Task: estimate the DFT (r2SCAN) result for FeRhPtGa (I-4m2).
Answer: formation energy -0.53 eV/atom

Task: estimate the r2SCAN+rVV10 result for C8H18N4O5 (C2).
Answer: formation energy -0.35 eV/atom

Q: What does DFT (r2SCAN) give for Hf2Ir3In2 (R-3m)?
A: The formation energy is -0.77 eV/atom.

Q: What does DFT (r2SCAN) give for Ti12CuAl3 (P4/mmm)?
A: The formation energy is -0.20 eV/atom.